DFT results

Q: What does r2SCAN+rVV10 give for a neutral vacancy on the Sb sublattice (site 6 of 6) in InAl5Sb6 in Pm, No. 6 (pure-element reservoirs, 48-atom supercell) (remark: doubtful: it includes the strain energy of another functional's geometry)?
A: The ΔEf is 4.23 eV.